Computed values

According to RPBE ΔSCF on r2SCAN+rVV10 geometries, a surface Ti atom (bonded to 7 Si, and to 5 C of the adsorbate; 0.5 Å above the adsorbate-free surface's top heavy atom) beside reacted HfCp(NMe2)3 (split into C6H18HfN3 (on Si and Ti) and C5H5 (on Ti)) on bare (001) surface of C54-TiSi$_{2}$ (adsorption density 0.64 nm⁻²) (remark: its lab check passed, but had no case like this; the thin slab distorts; the surface is metastable, as it has a lower form; other products may be lower) has a Ti 2p3/2 core-level shift with respect to the substrate line of 0.79 eV.
According to r2SCAN ΔSCF on r2SCAN+rVV10 geometries, a Ti atom (in Cl3Ti; bonded to 3 Cl, and to S of the surface) of the adsorbed product of the step S-H* + TiCl4 → S-TiCl3* + HCl on zinc-blende ZnS(110), with one H2S for each top Zn, a third of them split into SH and H (coverage 0.82 per nm²) (remark: not checked against measurements; the surface is metastable, as it has a lower form; the product may have lower forms; less sure, as electrons probably drifted into a level that the hole pulls down; less sure for a transition metal in a compound) has a Ti 2p3/2 BE shift from Ti with 4 bonded Cl neighbors in TiCl$_{4}$ vapor of -3.21 eV and a final-state contribution to the Ti 2p3/2 core-level shift relative to Ti bonded to 4 Cl in gas-phase TiCl$_{4}$ of -1.99 eV.